Calculated properties

Within r²SCAN+U, Fe9Ti7O24 (P1) (remark: the magnetic order is undecided) is found to have a largest atomic moment of 3.93 μB, a magnetisation of 0.77 T and a lead of parallel spins over the best other order of -32.1 meV per magnetic atom.